Task: estimate the LC-ωPBE-D3(BJ)/SMD//B3LYP-D4 result for the aqueous cleavage of the Si-N bond of Si(SiH3)3-NHSiH3 (a cluster model of silicon-rich nitride) by F⁻ (3 further explicit waters, etchant at 1 mol/L, associative path) (remark: this method missed its lab check; the vibrations don't confirm a saddle).
Answer: free energy of the third transition state (Si-N bond breaking) with respect to the isolated reactants at 25 °C 82.9 kJ/mol

Task: estimate the r2SCAN-D4/SMD//B3LYP-D4 result for the Si(NH2)(OH)2-N(SiH3)2 + HF reaction in water (Si–N bond breaking, silicon nitride cluster model) (3 further explicit waters, etchant at 1 mol/L, associative path) (remark: this method missed its lab check; in ωB97M-V/SMD it lies below a neighboring minimum, so is no barrier from that side).
Answer: Gibbs free energy change at 25 °C from the isolated reactants to the third transition state (transfer of hydrogen) 23.1 kJ/mol